DFT results

Compound, Space group, Case, Method, Remark, Ionization potential [eV]
monoclinic ScLaO₃, "P2₁/m, No. 11", "(0 0 1) surface, d_slab = 12.8 Å", r2SCAN meta-GGA, -, 5.49
CsBH₄, -, "(001) slab, ca. 14 Å thick, in the ordered crystal's own setting, outermost H sites occupied by Cl", DFT (PBEsol), -, 4.42
YFBr₂, -, "iodine on the bromine site in a sheet, substituted fraction x = 1/18", DFT-LDA, -, 7.11
monoclinic CdMg₂Te₃, "Cc, No. 9", "(0 1 0) surface, d_slab = 13.7 Å", r2SCAN+D3(BJ)-ATM, -, 5.99
orthorhombic CoBaO₃, "Cmcm, No. 63", "(1 0 0) surface, d_slab = 5.7 Å", HSEsol, doubtful: this k-mesh is coarse for a metal, 5.06
triclinic VCsSSe₂, "P-1, No. 2", "(0 1 0) surface, d_slab = 6.6 Å", r2SCAN meta-GGA, -, 4.24
rhombohedral GaNiF₆, "R-3, No. 148", "(10-10) surface, d_slab = 5.6 Å", DFT (PBEsol), -, 8.79
tetragonal BeCN₂, "I-42d, No. 122", "(1 1 0) surface, d_slab = 10.9 Å", HSEsol, -, 7.43
Ga₅InTe₃Se₃, -, "neutral selenium vacancy defect (site 1 of 3) in a sheet, 36-atom simulation cell", r2SCAN meta-GGA, doubtful, 5.27
RbMgAgTe2, -, "(100) film, about 9 Å thick, with S for the outermost Te", N12-SX, -, 4.15
Sr2NbN3, C2/c, "(001) surface, 12.5 Å film", sX-LDA, -, 4.64
orthorhombic TlRb₂Br₃, "Immm, No. 71", "(0 0 1) surface, d_slab = 21.5 Å", DFT (PBEsol), -, 4.74
orthorhombic MgCa₂O₃, "Immm, No. 71", "(1 0 0) surface, d_slab = 9.7 Å", r2SCAN+D3(BJ), -, 3.88
orthorhombic Cd₂BeO₃, "Cmc2₁, No. 36", "(1 1 0) surface, d_slab = 5.0 Å", SG4, -, 5.27
CaSnF6, Fm-3m, "(001) surface, 12.7 Å film", r2SCAN meta-GGA, -, 9.64
ordered Hf₀.₅Zr₀.₅S₂, -, nanosheet, DFT (PBEsol), -, 6.34